Calculated properties

Compound, Symmetry, System, Method, Remark, Highest optical phonon frequency at Γ [1/cm]
Pd2NiGe4, R-3m, -, r²SCAN, without LO-TO splitting, 281
InAlN2, R-3m, at 3 GPa, r²SCAN, without LO-TO splitting, 647
Ta2NbVS8, Pmm2, -, r²SCAN+D3(BJ), without LO-TO splitting, 404
B19 MoRh, -, "ε = +2.4% along [010], all other strain components zero", HSE, without LO-TO splitting, 218
In3Al2AsSb4, R3m, -, SevenNet-0 (machine-learned potential), without LO-TO splitting, 299
Ag2PbBr4, C2/m, -0.75% biaxial strain in the (010) plane, MACE-MPA-0 (machine-learned potential), without LO-TO splitting, 152
KPdO6Br, P312, -, r²SCAN+D3(BJ)-ATM, without LO-TO splitting, 672
Na3Ag2AuF6, C2/m, +0.8% biaxial strain parallel to (001), GGA-PBEsol, without LO-TO splitting, 518